compound  system  method  remark  result
reaction cyclo[CH(SiI)CHCHCHCH]* → cyclo[CH(Si)CHCHCHCH]* + I* on Si-terminated C49-TiSi₂(021) (axes a < c < b)  -  r²SCAN+rVV10//rev-vdW-DF2  the same calculation in rev-vdW-DF2 missed its lab check; the barrier may be too low, as DFT didn't follow the whole path  activation energy (Ea) relative to the adsorbed reactant state 0.49 eV
reaction AlH(CH3)2* → AlH(CH3)* + CH3* on Al-terminated RuAl(100) precovered with 1.9 chd per nm²  1.61 nm² cell, chd: 1,3-cyclohexadiene  RPBE//rev-vdW-DF2  -  activation energy (Ea) relative to the adsorbed reactant state 0.90 eV; Ea,rev (from separately adsorbed products) 0.75 eV; TS energy vs. gas-phase reactant -0.12 eV
bond-breaking step CH₃OH* → CH₂OH* + hydrogen adatom on ruthenium (0001) with a preadsorbed C₂H₅ density of 5.9 nm⁻²  1.02 nm² cell  rev-vdW-DF2  this method missed its lab check on clean surfaces' barriers; the barrier may be too high, as the path starts above the reactants' lowest state  activation energy (Ea) relative to the adsorbed reactant state 1.17 eV; Ea,rev (from separately adsorbed products) 0.96 eV; TS energy vs. gas-phase reactant 0.85 eV
reaction Ni(CH2CHCH2)(Cp)* → Ni(Cp)* + CH2CHCH2* on Al/Ni-terminated NiAl(110) precovered with 4.3 C2H5 per nm²  0.94 nm² cell  RPBE//rev-vdW-DF2  the layer rearranges into a higher form than its reference, and a lower one may exist; DFT didn't follow the whole path; the reactant is unbound in this method, so this means little  activation energy (Ea) relative to the adsorbed reactant state 2.97 eV
dissociation of adsorbed HCO into adsorbed CH and O on the Si/Ti-terminated Ti₅Si₃(0001) surface  -  optB88-vdW//rev-vdW-DF2  the same calculation in rev-vdW-DF2 missed its lab check; the program warned about an electronic state  activation energy (Ea) relative to the adsorbed reactant state 0.37 eV
surface reaction CHCCHCHCC_ads → CCCHCHCC_ads + H_ads on single-crystal Rh(100)  -  r²SCAN+rVV10//rev-vdW-DF2  the same calculation in rev-vdW-DF2 missed its lab check  activation energy (Ea) relative to the adsorbed reactant state 0.75 eV
N(CH₃)₂* → CH₃NCH₂* + H* on N-precovered, Si-terminated NbSi₂(101̄2) (5.9 N/nm²)  1.53 nm² cell  optB88-vdW//rev-vdW-DF2  the same calculation in rev-vdW-DF2 missed its lab check on clean surfaces' barriers; the surface itself rearranges; the layer has a lower arrangement that the search missed; the barrier may be too low, as DFT didn't follow the whole path  activation energy (Ea) relative to the adsorbed reactant state 1.25 eV
*SiCH3 → *CH3 + *Si over Pt(111)  -  optB88-vdW//rev-vdW-DF2  the same calculation in rev-vdW-DF2 missed its lab check  activation energy (Ea) relative to the adsorbed reactant state 1.61 eV
the reaction SiH3CH3* → CH3* + SiH3* on Si-terminated CoSi2(111) precovered with 6.3 CH2CHCH2 per nm²  1.12 nm² cell  rev-vdW-DF2  this method missed its lab check on clean surfaces' barriers; the surface itself rearranges; the barrier may be too high, as the path starts above the reactants' lowest state; a structure isn't fully relaxed; the layer rearranges into a higher form than its reference, and a lower one may exist; the search may have missed a lower arrangement of the layer; the barrier may be too low, as DFT didn't follow the whole path  activation energy (Ea) relative to the adsorbed reactant state 3.31 eV
the reaction N2O* → NO* + N* on Ir(111) precovered with 2.9 CH2CHCH2 per nm²  1.03 nm² cell  r²SCAN+rVV10//rev-vdW-DF2  the same calculation in rev-vdW-DF2 missed its lab check on clean surfaces' barriers; the barrier may be far too high, as the path may not begin at the reactant's lowest pose  activation energy (Ea) relative to the adsorbed reactant state 0.77 eV; Ea,rev (from separately adsorbed products) 1.95 eV; TS energy vs. gas-phase reactant -0.45 eV; change in apparent activation energy relative to the clean surface, both measured from the gas phase -0.09 eV
bond-breaking step HCOOH* → COOH* + hydrogen adatom on molybdenum (110) with a preadsorbed (CH₃)₃CN density of 1.7 nm⁻²  1.75 nm² cell  rev-vdW-DF2  this method missed its lab check on clean surfaces' barriers  activation energy (Ea) relative to the adsorbed reactant state 0.35 eV; Ea,rev (from separately adsorbed products) 0.89 eV
the reaction SiHBr2* → SiBr2* + H* on Sc/Si-terminated ScSi(010) (axes c < a < b)  -  optB88-vdW//rev-vdW-DF2  the same calculation in rev-vdW-DF2 missed its lab check; an adsorbate has partly split; only an estimate, as no saddle converged  activation energy (Ea) relative to the adsorbed reactant state 0.17 eV
reaction TiCpCl3* → TiCpCl2* + Cl* on Al-terminated γ-TiAl(110) precovered with 5.8 C2H5 per nm²  1.37 nm² cell  r²SCAN+rVV10//rev-vdW-DF2  the same calculation in rev-vdW-DF2 missed its lab check on clean surfaces' barriers; the surface itself rearranges; the energy of spin polarization is rev-vdW-DF2's; the layer rearranges into a higher form than its reference, and a lower one may exist; may include a further rebuilding of the surface; a lower path, on which other bonds change too, may exist; the slab's lower magnetic state isn't used  activation energy (Ea) relative to the adsorbed reactant state 1.85 eV; TS energy vs. gas-phase reactant 1.25 eV
the reaction CH2C* → CH2* + C* on Al/Cu-terminated θ-CuAl2(101)  -  optB88-vdW//rev-vdW-DF2  the same calculation in rev-vdW-DF2 missed its lab check; the surface itself rearranges  activation energy (Ea) relative to the adsorbed reactant state 1.61 eV
elementary step SiHCl₃* → SiHCl₂* + Cl* on the F-precovered (5.1 per nm²) Si-terminated PtSi(011) surface, axes b < a < c  1.58 nm² cell  optB88-vdW//rev-vdW-DF2  the same calculation in rev-vdW-DF2 missed its lab check on clean surfaces' barriers  activation energy (Ea) relative to the adsorbed reactant state 1.74 eV; TS energy vs. gas-phase reactant 1.26 eV
the reaction AlCpCl2* → AlCl2* + (Cp)* on Al/Ir-terminated IrAl(110)  -  RPBE//rev-vdW-DF2  an adsorbate's ring lies on the surface, and has nearly left its metal  activation energy (Ea) relative to the adsorbed reactant state 0.81 eV